Relaxed structures from a DFT study of interstitial F at the In core of the 90° Shockley partial in InP (F-43m)

They can include metastable forms and reference structures, such as a clean host or a free molecule. Learned potentials proposed many of the starting structures, and made any amorphous part.

The defect in the dipole's cell (FIn288P288, charge +3), relaxed in r2SCAN:
577
Lattice="20.4103 -20.5032 0.021 22.9027 20.5032 -0.0398 0 0 16.707" pbc="T T T"
In 23.594 -16.658 0.021
P 23.501 -14.101 0.01
P 11.415 -10.68 0.025
In 8.94 -6.392 0.021
In 30.703 -6.427 0.015
P 30.785 -3.864 0.001
P 37.696 -3.932 -0.004
P 8.846 -3.832 0.025
In 3.954 -2.988 0.014
In 1.106 0.421 0.012
In 15.185 0.665 0.03
P 36.879 2.928 -0.007
P 24.601 6.421 -0.015
P 31.882 6.354 0.037
P 17.445 6.453 -0.008
In 34.306 7.237 -0.006
In 19.846 7.291 -0.015
In 27.025 7.263 -0.005
P 12.646 9.795 -0.018
P 19.841 9.834 -0.004
P 27.051 9.822 -0.008
In 15.041 10.633 0.025
In 22.24 10.695 -0.014
In 29.47 10.671 0.008
P 22.181 13.248 -0.018
P 29.434 13.235 -0.011
In 17.394 14.026 -0.009
In 24.585 14.099 -0.021
P 24.451 16.655 -0.035
In 19.642 17.49 -0.032
P 3.539 -0.447 0.084
In 8.065 0.41 0.056
In 31.87 3.775 0.109
P 15.007 13.176 0.082
In 33.189 -3.088 0.283
F 13.243 0.102 0.527
P 33.939 -0.619 0.899
P 36.011 -0.633 1.741
In 11.554 0.589 1.767
P 12.74 -3.732 1.948
In 12.663 -6.327 2.039
In 15.261 -2.973 2.023
P 30.053 -0.499 1.997
P 22.982 -0.438 2.027
In 25.42 0.448 1.971
In 40.856 0.442 2.047
P 11.401 3.098 2.035
In 6.724 3.902 2.05
In 9.038 7.307 2.033
P 17.623 -17.514 2.094
In 20.029 -16.654 2.103
P 19.909 -14.1 2.096
P 27.071 -14.06 2.077
In 15.027 -13.281 2.101
In 22.31 -13.244 2.097
P 15.035 -10.698 2.097
P 22.283 -10.688 2.085
P 29.441 -10.664 2.075
In 31.852 -9.888 2.08
In 10.212 -9.784 2.118
In 17.463 -9.846 2.09
In 24.678 -9.82 2.087
P 31.845 -7.356 2.085
P 17.522 -7.275 2.085
P 24.719 -7.266 2.077
P 10.226 -7.192 2.105
In 19.95 -6.425 2.077
In 27.117 -6.415 2.078
P 20.109 -3.86 2.07
P 27.227 -3.859 2.064
P 5.216 -3.827 2.112
In 36.518 -3.145 2.099
In 22.538 -2.977 2.063
In 29.626 -3.039 2.085
In 7.631 -2.935 2.145
P 15.985 -0.483 2.104
In 18.369 0.431 2.094
P 4.375 2.971 2.084
P 18.521 2.984 2.062
P 25.715 2.994 2.052
In 35.546 3.711 2.079
In 28.172 3.824 2.065
In 13.79 3.932 2.067
In 20.925 3.864 2.064
P 35.506 6.309 2.07
P 21.01 6.414 2.074
P 28.243 6.39 2.077
P 13.833 6.459 2.068
In 30.678 7.23 2.131
In 16.24 7.268 2.081
In 23.415 7.284 2.076
P 16.242 9.806 2.106
P 23.436 9.839 2.077
P 30.703 9.812 2.097
In 18.636 10.664 2.086
In 25.848 10.694 2.079
P 18.585 13.211 2.089
P 25.809 13.254 2.072
In 20.972 14.084 2.074
In 28.222 14.114 2.079
P 20.839 16.638 2.058
In 23.225 17.506 2.054
P 22.856 20.053 2.064
In 34.226 -6.537 2.216
In 4.757 0.428 2.165
P 33.034 2.88 2.247
P 7.218 -0.393 2.301
P 34.169 -4.003 2.405
In 32.357 0.412 2.645
P 12.337 -0.453 3.958
In 28.838 0.428 4.031
In 37.088 0.422 3.991
P 16.436 -3.826 4.149
In 11.612 -2.945 4.11
P 26.451 -0.439 4.12
P 39.57 -0.443 4.061
In 21.869 0.44 4.147
In 14.722 0.457 4.082
P 14.948 2.993 4.119
P 36.85 2.964 4.149
In 39.288 3.83 4.134
In 17.349 3.858 4.139
In 24.518 3.862 4.144
In 10.218 3.998 4.135
P 10.243 6.518 4.123
In 12.646 7.308 4.149
P 24.441 16.645 4.147
In 19.641 17.522 4.134
P 21.226 -17.526 4.19
In 23.617 -16.661 4.197
P 16.274 -14.112 4.183
P 23.501 -14.11 4.186
In 18.692 -13.257 4.182
In 25.887 -13.245 4.18
P 11.418 -10.69 4.198
P 18.675 -10.695 4.175
P 25.85 -10.697 4.173
In 28.241 -9.86 4.167
In 13.831 -9.788 4.175
In 21.087 -9.84 4.173
P 21.141 -7.279 4.164
P 28.247 -7.323 4.167
P 13.858 -7.196 4.156
In 30.66 -6.59 4.18
In 16.312 -6.4 4.163
In 23.546 -6.409 4.163
In 9.022 -6.269 4.195
P 30.643 -4.069 4.157
P 23.69 -3.851 4.152
P 37.707 -3.907 4.201
P 9.054 -3.653 4.202
In 3.938 -2.999 4.194
In 18.915 -3.007 4.154
In 26.097 -2.984 4.151
P 3.559 -0.453 4.224
P 19.449 -0.478 4.18
In 1.144 0.429 4.175
P 29.359 2.946 4.177
P 22.092 2.991 4.152
P 7.864 3.097 4.157
P 31.878 6.346 4.243
P 17.413 6.401 4.165
P 24.616 6.421 4.158
In 34.309 7.223 4.165
In 19.815 7.262 4.159
In 27.039 7.279 4.162
P 12.641 9.836 4.164
P 19.83 9.81 4.169
P 27.077 9.846 4.163
In 15.051 10.623 4.201
In 22.228 10.68 4.165
In 29.5 10.72 4.175
P 22.176 13.234 4.161
P 29.503 13.304 4.161
In 17.397 14.044 4.183
In 24.578 14.09 4.158
In 31.854 3.766 4.331
P 15.028 13.155 4.258
In 8.331 0.586 4.429
In 32.93 -3.126 4.483
P 32.259 -0.638 5.121
In 10.846 0.658 5.69
P 30.18 -0.635 5.941
P 36.127 -0.507 6.135
P 17.528 -7.264 6.244
P 20.11 -3.862 6.239
P 27.193 -3.896 6.249
In 29.587 -3.127 6.231
In 22.539 -2.984 6.242
P 15.776 -0.471 6.207
In 18.251 0.428 6.218
In 40.82 0.428 6.153
In 25.376 0.461 6.24
P 18.483 2.977 6.238
P 25.691 3.004 6.245
P 11.41 3.093 6.185
In 13.78 3.918 6.16
In 20.905 3.851 6.237
In 28.135 3.854 6.239
P 13.834 6.446 6.227
P 20.998 6.403 6.247
In 9.047 7.306 6.227
In 16.236 7.267 6.25
In 23.409 7.271 6.244
P 25.804 13.24 6.244
In 20.975 14.093 6.246
In 28.217 14.094 6.245
P 20.837 16.649 6.226
In 23.224 17.518 6.232
P 22.854 20.067 6.208
P 17.6 -17.524 6.266
In 20.015 -16.667 6.275
P 19.899 -14.111 6.273
P 27.078 -14.062 6.281
In 22.302 -13.255 6.273
In 15.069 -13.235 6.271
P 15.05 -10.665 6.259
P 22.275 -10.698 6.264
P 29.445 -10.662 6.26
In 31.852 -9.871 6.281
In 10.213 -9.787 6.285
In 17.476 -9.83 6.26
In 24.671 -9.832 6.258
P 24.708 -7.28 6.253
P 31.846 -7.336 6.291
P 10.226 -7.193 6.282
In 19.956 -6.423 6.252
In 27.108 -6.447 6.257
In 12.663 -6.336 6.27
P 5.207 -3.852 6.272
P 12.731 -3.736 6.288
In 36.509 -3.053 6.273
In 7.615 -2.955 6.275
In 15.244 -3.016 6.268
P 22.964 -0.444 6.254
In 4.659 0.429 6.339
P 4.383 2.979 6.271
In 35.639 3.836 6.278
In 6.74 3.898 6.27
P 28.231 6.412 6.259
P 35.555 6.396 6.255
In 30.664 7.258 6.307
P 16.243 9.804 6.288
P 23.433 9.827 6.251
P 30.698 9.833 6.272
In 18.639 10.654 6.258
In 25.846 10.68 6.251
P 18.595 13.2 6.261
In 34.238 -6.528 6.361
P 7.054 -0.45 6.389
P 33.219 2.934 6.429
P 34.192 -3.987 6.48
In 33.848 0.459 6.819
P 10.832 -0.369 8.159
P 26.661 -0.438 8.245
In 29.148 0.434 8.181
In 37.363 0.398 8.168
P 25.87 -10.653 8.348
In 28.268 -9.806 8.344
P 21.141 -7.275 8.343
P 28.302 -7.258 8.347
P 13.89 -7.244 8.336
In 16.333 -6.43 8.342
In 23.55 -6.408 8.343
P 16.485 -3.862 8.33
P 37.695 -3.933 8.349
P 23.701 -3.847 8.331
In 18.939 -3.009 8.33
In 26.109 -2.963 8.331
In 11.296 -2.924 8.306
P 19.352 -0.465 8.32
P 39.749 -0.46 8.283
In 21.777 0.439 8.317
In 15.084 0.674 8.295
P 36.877 2.929 8.346
P 7.929 2.984 8.34
P 22.07 2.985 8.328
P 29.394 2.974 8.304
P 14.913 3.145 8.316
In 39.289 3.845 8.327
In 17.371 3.905 8.326
In 24.497 3.868 8.33
In 10.248 3.951 8.269
P 17.42 6.435 8.343
P 24.598 6.42 8.339
P 10.246 6.476 8.311
In 34.306 7.238 8.348
In 12.648 7.27 8.32
In 19.829 7.277 8.337
In 27.023 7.266 8.349
P 12.649 9.799 8.335
P 19.835 9.823 8.349
P 27.055 9.828 8.345
In 22.235 10.689 8.339
P 22.182 13.244 8.336
P 29.449 13.251 8.343
In 17.394 14.026 8.345
In 24.587 14.098 8.333
P 24.459 16.655 8.318
In 19.641 17.489 8.322
P 21.22 -17.526 8.364
In 23.609 -16.658 8.373
P 16.277 -14.099 8.364
P 23.506 -14.101 8.361
In 18.695 -13.248 8.362
In 25.882 -13.198 8.352
P 11.414 -10.679 8.378
P 18.673 -10.686 8.353
In 13.839 -9.822 8.356
In 21.088 -9.836 8.351
In 8.959 -6.372 8.373
In 30.704 -6.429 8.368
P 30.785 -3.866 8.354
P 8.876 -3.799 8.378
In 3.964 -2.987 8.368
P 3.551 -0.447 8.44
In 1.115 0.424 8.365
In 8.283 0.428 8.424
P 31.882 6.354 8.391
In 15.044 10.635 8.378
In 29.475 10.682 8.362
P 15.007 13.177 8.435
In 31.871 3.775 8.463
In 33.189 -3.088 8.637
P 33.938 -0.62 9.252
P 36.009 -0.634 10.095
P 12.728 -3.759 10.322
In 25.415 0.445 10.322
In 11.496 0.656 10.347
P 17.623 -17.513 10.444
P 19.909 -14.099 10.447
P 27.075 -14.057 10.427
In 22.311 -13.244 10.447
P 22.284 -10.689 10.438
P 29.443 -10.662 10.429
In 31.855 -9.888 10.436
In 17.462 -9.847 10.444
In 24.68 -9.823 10.438
P 31.845 -7.357 10.439
P 17.521 -7.275 10.44
P 24.721 -7.269 10.43
In 12.66 -6.353 10.399
In 19.95 -6.429 10.431
In 27.119 -6.419 10.431
P 20.107 -3.864 10.423
P 27.23 -3.863 10.418
In 15.235 -3.012 10.382
In 22.537 -2.983 10.415
In 29.628 -3.041 10.439
P 15.763 -0.463 10.406
P 30.058 -0.502 10.351
P 22.973 -0.443 10.374
In 18.235 0.431 10.409
In 40.849 0.443 10.394
P 4.392 2.974 10.434
P 18.48 2.978 10.413
P 25.711 2.991 10.402
P 11.363 3.148 10.422
In 35.546 3.711 10.432
In 28.17 3.823 10.417
In 6.741 3.907 10.406
In 20.9 3.855 10.413
P 35.506 6.309 10.423
P 20.996 6.406 10.427
P 28.241 6.388 10.43
P 13.826 6.461 10.426
In 9.041 7.31 10.392
In 16.237 7.265 10.44
In 23.405 7.28 10.428
P 23.434 9.836 10.43
P 30.7 9.812 10.45
In 18.635 10.66 10.439
In 25.847 10.694 10.432
P 18.584 13.209 10.442
P 25.814 13.257 10.425
In 20.971 14.081 10.426
In 28.228 14.12 10.433
P 20.839 16.636 10.41
In 23.225 17.504 10.404
P 22.845 20.05 10.402
In 20.03 -16.653 10.451
In 15.027 -13.28 10.454
P 15.034 -10.697 10.45
In 10.209 -9.788 10.471
P 10.22 -7.195 10.463
P 5.23 -3.818 10.467
In 36.517 -3.145 10.452
In 7.645 -2.923 10.5
In 4.805 0.434 10.494
In 13.773 3.939 10.46
In 30.676 7.229 10.484
P 16.24 9.803 10.46
In 34.227 -6.537 10.57
P 7.289 -0.372 10.619
P 33.035 2.879 10.601
P 34.168 -4.003 10.758
In 32.36 0.412 11.001
In 37.089 0.421 12.345
P 12.339 -0.481 12.426
P 39.57 -0.443 12.413
In 28.839 0.426 12.382
P 21.223 -17.525 12.537
In 23.614 -16.66 12.542
P 16.274 -14.112 12.536
P 23.5 -14.109 12.535
In 18.693 -13.257 12.534
In 25.886 -13.244 12.531
P 18.676 -10.696 12.529
P 25.85 -10.697 12.526
In 28.241 -9.859 12.522
In 13.831 -9.792 12.532
In 21.088 -9.841 12.526
P 21.141 -7.281 12.518
P 28.247 -7.323 12.521
P 13.858 -7.2 12.519
In 30.661 -6.59 12.534
In 16.31 -6.398 12.516
In 23.547 -6.411 12.516
P 30.644 -4.069 12.512
P 23.691 -3.854 12.504
P 16.43 -3.82 12.504
In 3.936 -2.997 12.543
In 11.595 -2.981 12.484
In 18.909 -3.006 12.502
In 26.097 -2.987 12.502
P 3.546 -0.452 12.525
P 19.385 -0.467 12.479
P 26.452 -0.442 12.466
In 1.134 0.429 12.504
In 21.825 0.437 12.47
In 14.712 0.474 12.531
P 29.359 2.945 12.528
P 14.942 3.002 12.497
P 22.082 2.987 12.494
P 36.85 2.964 12.502
P 7.852 3.106 12.524
In 39.288 3.83 12.486
In 17.348 3.861 12.512
In 24.51 3.858 12.491
P 17.409 6.403 12.525
P 24.612 6.417 12.507
P 10.239 6.534 12.492
In 34.309 7.222 12.518
In 12.646 7.306 12.519
In 19.813 7.261 12.517
In 27.035 7.276 12.514
P 12.642 9.835 12.52
P 19.828 9.809 12.523
P 27.075 9.843 12.516
In 22.226 10.679 12.519
In 29.497 10.717 12.53
P 22.175 13.233 12.514
P 29.499 13.301 12.517
In 17.397 14.044 12.536
In 24.577 14.089 12.51
P 24.44 16.644 12.497
In 19.641 17.522 12.486
P 11.418 -10.692 12.55
In 9.016 -6.275 12.557
P 37.706 -3.907 12.554
P 9.041 -3.659 12.568
In 10.197 4.019 12.551
P 31.878 6.344 12.595
In 15.052 10.622 12.557
P 15.028 13.155 12.611
In 31.854 3.765 12.684
In 32.93 -3.126 12.837
In 8.349 0.597 12.781
P 32.259 -0.638 13.477
In 10.807 0.622 14.151
P 30.179 -0.634 14.294
P 36.13 -0.507 14.491
In 40.824 0.427 14.503
P 17.599 -17.525 14.618
In 20.013 -16.668 14.624
P 19.899 -14.112 14.625
P 27.068 -14.058 14.636
In 22.302 -13.256 14.625
In 15.071 -13.236 14.626
P 15.052 -10.666 14.615
P 22.275 -10.698 14.617
P 29.442 -10.656 14.617
In 31.85 -9.871 14.637
In 10.213 -9.79 14.638
In 17.477 -9.828 14.613
In 24.671 -9.832 14.612
P 17.528 -7.262 14.596
P 24.707 -7.279 14.608
P 31.846 -7.336 14.646
P 10.225 -7.198 14.64
In 19.955 -6.419 14.602
In 27.107 -6.446 14.611
In 12.662 -6.334 14.633
P 5.191 -3.859 14.625
P 20.108 -3.857 14.586
P 27.192 -3.895 14.603
In 29.587 -3.127 14.585
In 36.51 -3.053 14.626
In 15.25 -2.99 14.63
In 22.537 -2.981 14.59
In 7.594 -2.949 14.639
P 15.829 -0.463 14.593
P 22.949 -0.44 14.576
In 18.27 0.425 14.57
In 25.365 0.46 14.577
P 4.359 2.98 14.623
P 18.503 2.976 14.593
P 25.688 3.002 14.591
P 11.411 3.068 14.562
In 35.64 3.835 14.632
In 6.715 3.902 14.632
In 13.787 3.898 14.567
In 20.917 3.852 14.588
In 28.133 3.852 14.588
P 13.832 6.433 14.591
P 21.003 6.405 14.6
P 28.23 6.41 14.61
P 35.556 6.396 14.609
In 9.037 7.313 14.594
In 16.234 7.262 14.615
In 23.412 7.271 14.597
P 16.241 9.801 14.644
P 23.432 9.826 14.604
P 30.697 9.83 14.625
In 18.638 10.653 14.612
In 25.844 10.677 14.604
P 18.594 13.199 14.614
P 25.797 13.235 14.597
In 20.974 14.093 14.599
In 28.209 14.089 14.6
P 20.836 16.65 14.578
In 23.222 17.518 14.582
P 22.86 20.068 14.552
In 34.238 -6.528 14.715
P 12.734 -3.733 14.656
P 6.963 -0.454 14.667
In 4.593 0.426 14.656
In 30.663 7.255 14.659
P 34.193 -3.987 14.834
P 33.22 2.934 14.782
In 33.85 0.46 15.174
P 10.452 -0.463 16.477
In 29.141 0.435 16.532
In 37.368 0.397 16.524
In 11.258 -2.923 16.649
P 39.757 -0.458 16.639
P 26.65 -0.433 16.59
In 10.239 3.928 16.64
P 21.208 -17.529 16.718
P 16.278 -14.1 16.718
In 18.697 -13.249 16.715
In 25.876 -13.197 16.71
P 18.674 -10.686 16.706
P 25.868 -10.651 16.704
In 13.84 -9.821 16.711
In 21.088 -9.834 16.705
In 28.264 -9.802 16.701
P 21.139 -7.271 16.694
P 28.3 -7.254 16.702
P 13.893 -7.243 16.692
In 16.335 -6.425 16.694
In 23.548 -6.404 16.695
P 16.493 -3.859 16.68
P 23.697 -3.841 16.682
In 18.945 -2.999 16.682
In 26.106 -2.959 16.683
P 19.397 -0.462 16.664
In 21.806 0.442 16.661
P 7.901 2.983 16.693
P 22.084 2.989 16.68
P 29.392 2.975 16.656
P 14.996 3.15 16.675
In 39.292 3.844 16.681
In 17.41 3.927 16.684
In 24.505 3.869 16.682
P 10.238 6.46 16.665
In 12.639 7.264 16.678
